crystal, space group, functional, remark, largest on-site spin moment [μ_B]
Cd2GaFe3, P4/mmm, HSE06 hybrid DFT, "doubtful: the cells may differ in a second way, such as a distortion that only some of them made, so their differences needn't come from the stated change", 3.215